Simulation summary

Formula	Symmetry	Functional	Average nearest-neighbor distance around Sb (CN = 3) [Å]
monoclinic CaSb2O4	C2/m	PBEsol	2.082